1. gas-phase dissociative ionization e⁻ + YCp2H → YCp2⁺ + H + 2 e⁻: r2SCAN-D4//ωB97X-D3(BJ) (remark: not checked against measurements) thermochemical threshold at 0 K 7.87 eV
2. gas-phase ion-pair formation e⁻ + SiCl2(OtBu) → SiCl(OtBu)⁺ + Cl⁻ + e⁻: CCSD(T)//ωB97X-D3(BJ) (remark: not checked against measurements) thermochemical threshold at 0 K 7.92 eV
3. gas-phase dissociative ionization e⁻ + MnCp(CO)(NH3) → MnCp(CO)⁺ + NH3 + 2 e⁻: ωB97M-V//ωB97X-D3(BJ) (remark: not checked against measurements; a ground state's spin is unsure) thermochemical threshold at 0 K 6.63 eV
4. gas-phase dissociative electron attachment e⁻ + TiCp(NH2)2 → Ti(NH2)2⁻ + Cp: CCSD(T)//ωB97X-D3(BJ) (remark: not checked against measurements; spin-contaminated) thermochemical threshold at 0 K 3.97 eV
5. gas-phase dissociative electron attachment e⁻ + SeMe(OtBu) → SeMe⁻ + OtBu: r2SCAN-D4//ωB97X-D3(BJ) (remark: not checked against measurements) thermochemical threshold at 0 K 0.48 eV
6. ionizing electron–TaCl5(OH2) collision producing TaCl5 + H2O⁺ + 2e in the gas phase: CCSD(T)//ωB97X-D3(BJ) (remark: not checked against measurements) thermochemical threshold at 0 K 13.28 eV
7. gas-phase dissociative electron attachment e⁻ + GaH2(hmds) → GaH(hmds)⁻ + H, hmds: bis(trimethylsilyl)amido: B2GP-PLYP-D3(BJ)//ωB97X-D3(BJ) (remark: not checked against measurements) thermochemical threshold at 0 K 1.69 eV
8. the gas-phase dissociative ionization e⁻ + Si(OH)(OMe)3 → Si(OMe)3 + OH⁺ + 2 e⁻: CCSD(T)//ωB97X-D3(BJ) (remark: not checked against measurements) thermochemical threshold at 0 K 18.87 eV